First-principles data

dried amorphous SiO$_2$ with 1.4 × 10¹⁴ free OH/cm² and strained, exposed surface Si, reaction PH2(tBu) → C4H10P* + H* (by P-H scission, with the H going to the surface's O, opening one of the surface's Si-O bonds; PH2(tBu) = (tert-butyl)phosphine), 1.45 nm² surface unit cell, gas-phase pressure of 10 Pa / transition-state theory on HSE06-D3(BJ)//r2SCAN+rVV10 (remark: r2SCAN+rVV10 missed its lab check on sticking probabilities; one patch of a glass that a learned potential made; the product can fall back, so it assumes a further step that takes 1 s; the slab has a lower form) / log10 of the site-normalized net reaction rate in s⁻¹ at 150 °C, with competing channels neglected 1.6 / log10 of the site-normalized net reaction rate in s⁻¹ at 250 °C, with competing channels neglected 0.3 / log10 of the site-normalized net reaction rate in s⁻¹ at 350 °C, with competing channels neglected -1.8 / log10 of the site-normalized net reaction rate in s⁻¹ at 450 °C, with competing channels neglected -3.3